compound; system; theory; remark; log10 of the probability of reaction per impinging gas molecule at 300 °C, provided the layer does not block it
elementary step HCHO* → HCO* + H* on CH2CHCHCH2-covered Mo(110) with 1.8 preadsorbed CH2CHCHCH2 per nm²; periodic surface cell of 1.12 square nanometres; harmonic transition-state theory on optB88-vdW//rev-vdW-DF2; "the same calculation in rev-vdW-DF2 missed its lab check on clean surfaces' barriers; the layer has a lower arrangement that the search missed; any barrier to entering the layer is left out"; 0.0
reaction Rh(CH2CHCHCH2)(Cp)* → Rh(CH2CHCCH2)(Cp)* + H* on Rh(111) precovered with 10.2 O per nm²; periodic surface cell of 1.57 square nanometres; harmonic transition-state theory on rev-vdW-DF2; "this method missed its lab check on clean surfaces' barriers; any barrier to entering the layer is left out; may be too fast, as any rise to the separated fragments isn't counted"; -0.4
reaction Ir(EtCp)(chd)* → Ir(EtCp)* + chd* on Ir(111) precovered with 7.4 O per nm²; 1.61 nm² cell, chd: 1,3-cyclohexadiene; harmonic transition-state theory on r2SCAN+rVV10//rev-vdW-DF2; "the same calculation in rev-vdW-DF2 missed its lab check on clean surfaces' barriers; any barrier to entering the layer is left out; DFT didn't follow the whole path; may be too fast, as any rise to the separated fragments isn't counted"; -3.8
elementary step CH3CH2OH* ⟶ CH3CHOH* + H* on a Ru(0001) surface precovered with 4-isopropyltoluene at 0.6 nm⁻²; 1.59 nm² cell, cymene: p-cymene; harmonic transition-state theory on optB88-vdW//rev-vdW-DF2; "the same calculation in rev-vdW-DF2 missed its lab check on clean surfaces' barriers; any barrier to entering the layer is left out"; -2.9